At the optB88-vdW//r2SCAN+rVV10 level, the reaction Hf(NMe2)4 → Hf(NMe2)3* + NMe2* (Hf(NMe2)4 = tetrakis(dimethylamido)hafnium) at a full inhibitor layer of hexanethiol (bound by HexSH → C6H13S* + ½ H2; 6.1 per nm²) on bare tungsten(110) (1.48 nm² periodic slab model) (remark: not checked against measurements; from a constrained structure, not a true saddle; the inhibitors move aside, over an unknown barrier) shows a transition-state energy (relative to the separated reactants) of 12.61 eV, an activation barrier (from the adsorbed state) of 13.18 eV and a shift of the transition-state energy by the inhibitor (inhibited less uninhibited surface, each at its best site) of 15.57 eV.

At the rev-vdW-DF2//r2SCAN+rVV10 level, the reaction O-[C2H5]* + MoCl5 → O-MoCl4* + [C2H5]Cl at a full inhibitor layer of iodoethane (bound by EtI + H* → C2H5* + HI; 4.5 per nm²) on OH-terminated amorphous Al2O3 (7.2 OH nm⁻²) (1.11 nm² periodic slab model) (remark: not checked against measurements; from a constrained structure, not a true saddle; one patch of a glass that a learned potential made; the slab has a lower form) shows a transition-state energy (relative to the separated reactants) of 1.72 eV and an activation barrier (from the adsorbed state) of 2.82 eV.

According to optB88-vdW//r2SCAN+rVV10, the reaction [C2H3O2]* + Mo(PhEt)2 → [C2H3O2]Mo(PhEt)* + PhEt (Mo(PhEt)2 = bis(ethylbenzene)molybdenum) at a full inhibitor layer of acetic acid (bound by AcOH → C2H3O2* + ½ H2; 5.6 per nm²) on clean TiN(100) (1.78 nm² periodic slab model) (remark: not checked against measurements; a spectator ligand has slipped on or left its metal; an unconfirmed saddle) has a transition-state energy (relative to the separated reactants) of 2.85 eV and an activation barrier (from the adsorbed state) of 3.59 eV.

According to ωB97M-V//r2SCAN+rVV10, the reaction O-H* + HfCl4 → O-HfCl3* + HCl at a full inhibitor layer of 1,3-dimethylimidazol-2-ylidene (bound by IMe + H* → C5H9N2*; 0.7 per nm²) on OH-terminated amorphous SiO2 (4.1 OH nm⁻²) (1.45 nm² periodic slab model) (remark: not checked against measurements; one patch of a glass that a learned potential made; the slab has a lower form) has a transition-state energy (relative to the separated reactants) of -1.61 eV, an activation barrier (from the adsorbed state) of 0.91 eV, a shift of the transition-state energy by the inhibitor (inhibited less uninhibited surface, each at its best site) of -0.90 eV, a reaction energy (from the separated reactants to the adsorbed products) of -2.04 eV and a reaction energy (from the separated reactants to the separated products) of -1.68 eV.

According to optB88-vdW//r2SCAN+rVV10, the reaction Ru(tmm)(CO)3 → Ru(tmm)(CO)2* + CO* (Ru(tmm)(CO)3 = tricarbonyl(trimethylenemethane)ruthenium) at a full inhibitor layer of benzaldehyde (bound by benzaldehyde → C7H5O* + ½ H2; 2.5 per nm²), less one molecule per cell, on bare ruthenium(0001) (1.57 nm² periodic slab model) (remark: not checked against measurements; the inhibitors move aside, over an unknown barrier; the top may be a constrained point on the way into the layer) has a transition-state energy (relative to the separated reactants) of -0.35 eV and a shift of the transition-state energy by the inhibitor (inhibited less uninhibited surface, each at its best site) of 2.80 eV.

At the ωB97M-V//r2SCAN+rVV10 with a CCSD(T) cluster correction level, the reaction Cl* + aniline → NHPh* + HCl on β-Si3N4(0001) terminated with 6.0 Cl/nm² and 6.0 NH/nm² (1.50 nm² periodic slab model) (remark: r2SCAN+rVV10 missed its lab check on barriers) shows a transition-state energy (relative to the separated reactants) of 1.30 eV.

At the rev-vdW-DF2//r2SCAN+rVV10 level, the reaction O-H* + HfCp2Me2 → O-Hf(C5H5)2Me* + CH4 (HfCp2Me2 = bis(cyclopentadienyl)dimethylhafnium) at a full inhibitor layer of acetylacetone (enol) (bound by Hacac + OH* → C5H7O2* + H2O; 3.3 per nm²), less one molecule per cell, on OH-terminated amorphous HfO2 (6.7 OH nm⁻²) (1.19 nm² periodic slab model) (remark: not checked against measurements; a higher saddle may lie on the way; a spectator ligand has slipped on or left its metal; an unconfirmed saddle; one patch of a glass that a learned potential made) shows a transition-state energy (relative to the separated reactants) of 2.17 eV, an activation barrier (from the adsorbed state) of 2.71 eV and a shift of the transition-state energy by the inhibitor (inhibited less uninhibited surface, each at its best site) of 2.44 eV.

At the rev-vdW-DF2//r2SCAN+rVV10 level, the reaction [C6H5S]* + Ru(tmm)(CO)3 → [C6H5S]Ru(tmm)(CO)2* + CO (Ru(tmm)(CO)3 = tricarbonyl(trimethylenemethane)ruthenium) at a full inhibitor layer of benzenethiol (bound by PhSH → C6H5S* + ½ H2; 5.4 per nm²), less one molecule per cell, on bare Cu(111) (1.48 nm² cell) (remark: not checked against measurements; a lower path may exist; from a constrained structure, not a true saddle) shows a transition-state energy (relative to the separated reactants) of 4.42 eV and an activation barrier (from the adsorbed state) of 4.78 eV.

According to ωB97M-V//r2SCAN+rVV10, the reaction MoOCl4 → MoOCl3* + Cl* (with one of the surface's O pulled off it and onto the Mo) on amorphous Ta2O5 with 4.7 OH per nm² (1.27 nm² cell) (remark: r2SCAN+rVV10 missed its lab check on barriers; a lower path may exist; one patch of a glass that a learned potential made; the slab has a lower form) has a transition-state energy (relative to the separated reactants) of -1.32 eV.